Calculated properties

With r2SCANh, we obtain for Ba$_4$ZrTiSn$_2$O$_{12}$ (I4/mmm) (remark: doubtful: it includes the strain energy of another functional's geometry) an energy of mixing from Ba2TiSnO6 and Ba2ZrSnO6 in the P4/mmm structure of -2.811 meV/atom.